First-principles data

amorphous InGaZnO4 with a low mass density of 4.75 g cm⁻³, Ga atom (bonded to 4 O; 3.72 Å from the defect) at interstitial H (charge +1; as a hydroxyl; nearest metals Ga at 2.4 Å, In at 2.7 Å, Ga at 3.3 Å, Zn at 3.5 Å and Ga at 3.7 Å)
functional: DFT (r2SCAN)
remark: such values missed their lab check; a learned potential made the glass
nuclear quadrupole coupling constant C_Q of ⁷¹Ga: -22.2 MHz
asymmetry parameter η of the electric field gradient tensor: 0.88